First-principles data

Formula & Symmetry & Method & Result \\
\hline
InFe4Y & F-43m, #216 & DFT (r2SCAN) & bare conduction-electron plasma energy Ep 2.21 eV; lowest plasmon excitation energy 14.29 eV; solar energy absorption of an opaque layer 40 %; daylight transmission at 10 nm thickness 24 %; average interband ε₂ between 800 and 2500 nm 52 \\
ScCu5Ga2 & P4/mmm & DFT (r2SCAN) & bare conduction-electron plasma energy Ep 5.04 eV; unscreened plasma energy (minimum over polarisation directions) 4.54 eV; lowest plasmon excitation energy 14.13 eV; Q_LSP (−ε′/ε″) at 633 nm 0.53; solar energy absorption of an opaque layer 39 %; daylight transmission at 10 nm thickness 32 % \\
tetragonal Mn2Sb & P4/nmm & DFT (r2SCAN) & bare conduction-electron plasma energy Ep 2.86 eV; unscreened plasma energy (minimum over polarisation directions) 2.58 eV; lowest plasmon excitation energy 15.39 eV; solar energy absorption of an opaque layer 53 %; daylight transmission at 10 nm thickness 28 %; hyperbolic spectral bandwidth Δ(ħω) 0.00 eV \\
Ti3FeB7 & Cmcm & DFT (r2SCAN) & bare conduction-electron plasma energy Ep 3.05 eV; unscreened plasma energy (minimum over polarisation directions) 2.54 eV; lowest plasmon excitation energy 23.19 eV; solar energy absorption of an opaque layer 45 %; daylight transmission at 10 nm thickness 22 %; hyperbolic spectral bandwidth Δ(ħω) 0.00 eV \\